First-principles data

When the reaction Mo(CO)6 → Mo(CO)5* + CO on amorphous SiO$_2$ with 4.1 Si-CH$_3$ groups/nm² (1.45 nm² slab cell, gas phase at 10 Pa) is calculated with transition-state theory on optB88-vdW//r2SCAN+rVV10 (remark: r2SCAN+rVV10 missed its lab check on sticking probabilities; may include the release of crowding strain; one patch of a glass that a learned potential made; the slab may have a lower form), the Arrhenius activation energy of the reaction from the adsorbed state at 250 °C is 1.28 eV, the lg(k/s⁻¹) for the reaction starting from the adsorbed state, 250 °C is 1.4, the base-10 logarithm of the reverse rate coefficient in s⁻¹ at 250 °C is 9.1 and the log10 of the reactive sticking probability at 250 °C is -9.6.

When the reaction Mo(cht)(CO)3 → Mo(cht)(CO)2* + CO (Mo(cht)(CO)3 = tricarbonyl(cycloheptatriene)molybdenum) on H/Si(100)-(2×1) at one H per dimer atom (1.18 nm² slab cell, gas phase at 10 Pa) is calculated with transition-state theory on rev-vdW-DF2//r2SCAN+rVV10 (remark: this method missed its lab check on sticking probabilities; with estimated vibrations), the Arrhenius activation energy of the reaction from the adsorbed state at 250 °C is 1.51 eV, the lg(k/s⁻¹) for the reaction starting from the adsorbed state, 250 °C is -1.5, the base-10 logarithm of the reverse rate coefficient in s⁻¹ at 250 °C is 7.6 and the log10 of the reactive sticking probability at 250 °C is -15.4.

When the reaction O-H* + HfCp(NMe2)3 → O-Hf(C5H5)(NMe2)2* + HNMe2 (HfCp(NMe2)3 = (cyclopentadienyl)tris(dimethylamido)hafnium) at a full inhibitor layer of CF3COOH (bound by CF3COOH + OH* → C2O2F3* + H2O; 4.2 per nm²) on amorphous HfO$_2$ with 6.7 OH/nm² (1.19 nm² slab cell, gas phase at 10 Pa) is calculated with transition-state theory on ωB97M-V//r2SCAN+rVV10 (remark: not checked against measurements; an unconfirmed saddle; one patch of a glass that a learned potential made; with estimated vibrations), the Arrhenius activation energy of the reaction from the adsorbed state at 250 °C is 1.75 eV, the lg(k/s⁻¹) for the reaction starting from the adsorbed state, 250 °C is -6.2 and the log10 of the reactive sticking probability at 250 °C is -18.8.

When the reaction Ta(NMe2)5 → C10H29N5Ta* + H* (by C-H scission; Ta(NMe2)5 = pentakis(dimethylamido)tantalum) at a full inhibitor layer of (dimethylamino)trimethylsilane (bound by SiMe3(NMe2) → SiC5H14N* + ½ H2; 1.9 per nm²) on clean Ru(0001) (1.57 nm² slab cell, gas phase at 10 Pa) is calculated with transition-state theory on r2SCAN+rVV10 (remark: not checked against measurements; an unconfirmed saddle; the inhibitors move aside, over an unknown barrier; with estimated vibrations), the Arrhenius activation energy of the reaction from the adsorbed state at 250 °C is 0.37 eV, the base-10 logarithm of the Arrhenius A factor for reaction from the adsorbed precursor state in s⁻¹ at 250 °C is 9.6, the lg(k/s⁻¹) for the reaction starting from the adsorbed state, 250 °C is 6.0 and the log10 of the reactive sticking probability at 250 °C is -8.8.

When the reaction [C2F3O2]* + HfCp(NMe2)3 → NMe2* + [C2F3O2]Hf(C5H5)(NMe2)2* (HfCp(NMe2)3 = (cyclopentadienyl)tris(dimethylamido)hafnium) at a full inhibitor layer of CF3COOH (bound by CF3COOH → C2O2F3* + ½ H2; 6.1 per nm²) on clean Cu(111) (1.48 nm² slab cell, gas phase at 10 Pa) is calculated with transition-state theory on optB88-vdW//r2SCAN+rVV10 (remark: not checked against measurements; a surface atom is drawn up, over an unknown barrier; an unconfirmed saddle; its electronic state is in doubt; the adsorbed precursor is ionized, so this holds only at about one per cell; with estimated vibrations), the Arrhenius activation energy of the reaction from the adsorbed state at 250 °C is 1.80 eV, the lg(k/s⁻¹) for the reaction starting from the adsorbed state, 250 °C is -4.6 and the base-10 logarithm of the per-site forward rate in s⁻¹ at 250 °C, assuming no reverse reaction is -7.7.

We ran transition-state theory on HSE06-D3(BJ)//r2SCAN+rVV10 on the reaction CF3COOH → O2CCF3* + H* (opening one of the surface's Si-N bonds) on a-Si$_3$N$_4$ surface bearing 4.3 NH$_2$ groups and 4.3 NH groups per nm² (1.16 nm² slab cell, gas phase at 10 Pa) (remark: r2SCAN+rVV10 missed its lab check on sticking probabilities; its edge-sharing tetrahedra may be unusually reactive; one patch of a glass that a learned potential made; the slab has a lower form; with estimated vibrations) and found that its Arrhenius activation energy of the reaction from the adsorbed state at 250 °C is 0.10 eV, its lg(k/s⁻¹) for the reaction starting from the adsorbed state, 250 °C is 11.6, its base-10 logarithm of the reverse rate coefficient in s⁻¹ at 250 °C is 7.8 and its base-10 logarithm of the per-site forward rate in s⁻¹ at 250 °C, assuming no reverse reaction is 4.3.

We ran transition-state theory on HSE06-D3(BJ)//r2SCAN+rVV10 on the reaction O-H* + MoCl5 → O-MoCl4* + HCl at a full inhibitor layer of ethanol (bound by EtOH + OH* → C2H5O* + H2O; 3.4 per nm²), less one molecule per cell, on a-MoO$_3$ with 4.1 OH/nm² (Mo native oxide model) (1.46 nm² slab cell, gas phase at 10 Pa) (remark: not checked against measurements; a structure isn't fully relaxed; from a constrained structure, not a true saddle; its electronic state is in doubt; one patch of a glass that a learned potential made; the top may be a constrained point on the way into the layer; with estimated vibrations) and found that its Arrhenius activation energy of the reaction from the adsorbed state at 400 °C is 0.70 eV, its lg(k/s⁻¹) for the reaction starting from the adsorbed state, 400 °C is 8.7, its base-10 logarithm of the reverse rate coefficient in s⁻¹ at 400 °C is 10.8 and its log10 of the reactive sticking probability at 400 °C is -0.5.

We ran transition-state theory on r2SCAN+rVV10 on the reaction C4H10O3P* + H2O → BuPO3H2 + OH* at a full inhibitor layer of butylphosphonic acid (bound by BuPO3H2 + OH* → PC4H10O3* + H2O; 4.5 per nm²) on hydroxylated m-ZrO$_2$($\bar{1}$11) with 4.5 × 10¹⁴ bridging OH/cm² (1.33 nm² slab cell, gas phase at 10 Pa) (remark: this method missed its lab check on layers' densities and losses; a higher saddle may lie on the way; the reference surface relaxed to a lower form) and found that its Arrhenius activation energy of the reaction from the adsorbed state at 250 °C is 0.66 eV, its base-10 logarithm of the Arrhenius A factor for reaction from the adsorbed precursor state in s⁻¹ at 250 °C is 11.9, its lg(k/s⁻¹) for the reaction starting from the adsorbed state, 250 °C is 5.5 and its log10 of the reactive sticking probability at 250 °C is -13.2.

We ran transition-state theory on r2SCAN+rVV10 on the reaction O-H* + MoOCl4 → O-MoOCl3* + HCl at a full inhibitor layer of (dimethylamino)trimethylsilane (bound by SiMe3(NMe2) + H* → SiC3H9* + C2H7N; 2.7 per nm²) on amorphous Al$_2$O$_3$ with 7.2 OH/nm² (1.11 nm² slab cell, gas phase at 10 Pa) (remark: not checked against measurements; one patch of a glass that a learned potential made; the slab has a lower form; with estimated vibrations) and found that its Arrhenius activation energy of the reaction from the adsorbed state at 400 °C is 1.32 eV, its base-10 logarithm of the Arrhenius A factor for reaction from the adsorbed precursor state in s⁻¹ at 400 °C is 12.4, its lg(k/s⁻¹) for the reaction starting from the adsorbed state, 400 °C is 2.5, its base-10 logarithm of the reverse rate coefficient in s⁻¹ at 400 °C is 10.6 and its log10 of the reactive sticking probability at 400 °C is -9.7.

When the reaction HfCp(NMe2)3 → C11H22HfN3* + H* (by C-H scission; HfCp(NMe2)3 = (cyclopentadienyl)tris(dimethylamido)hafnium) at a full inhibitor layer of ethanethiol (bound by EtSH → C2H5S* + ½ H2; 6.1 per nm²), less one molecule per cell, on clean W(110) (1.48 nm² slab cell, gas phase at 10 Pa) is calculated with transition-state theory on optB88-vdW//r2SCAN+rVV10 (remark: not checked against measurements; with estimated vibrations), the Arrhenius activation energy of the reaction from the adsorbed state at 250 °C is 0.63 eV, the lg(k/s⁻¹) for the reaction starting from the adsorbed state, 250 °C is 2.1 and the log10 of the reactive sticking probability at 250 °C is -12.4.

We ran transition-state theory on optB88-vdW//r2SCAN+rVV10 on the reaction Mo(NMe2)4 → C8H23MoN4* + H* (by C-H scission; Mo(NMe2)4 = tetrakis(dimethylamido)molybdenum) at a full inhibitor layer of bis(dimethylamino)dimethylsilane (bound by SiMe2(NMe2)2 → SiC6H17N2* + ½ H2; 2.0 per nm²) on clean Mo(110) (1.54 nm² slab cell, gas phase at 10 Pa) (remark: not checked against measurements; its electronic state is in doubt; the inhibitors move aside, over an unknown barrier; with estimated vibrations) and found that its Arrhenius activation energy of the reaction from the adsorbed state at 250 °C is 1.47 eV and its lg(k/s⁻¹) for the reaction starting from the adsorbed state, 250 °C is -4.8.

We ran transition-state theory on rev-vdW-DF2//r2SCAN+rVV10 on the reaction Ru(EtCp)2 → C14H17Ru* + H* (by C-H scission; Ru(EtCp)2 = bis(ethylcyclopentadienyl)ruthenium) at a full inhibitor layer of butanethiol (bound by BuSH + OH* → C4H9S* + H2O; 5.7 per nm²) on wurtzite CoO(0001) with 5.7 bridging OH per nm² (a model of native cobalt oxide) (1.40 nm² slab cell, gas phase at 10 Pa) (remark: not checked against measurements; from a constrained structure, not a true saddle; this method nearly closes the oxide's gap; with estimated vibrations) and found that its Arrhenius activation energy of the reaction from the adsorbed state at 250 °C is 6.63 eV, its lg(k/s⁻¹) for the reaction starting from the adsorbed state, 250 °C is -50.7 and its log10 of the reactive sticking probability at 250 °C is -65.7.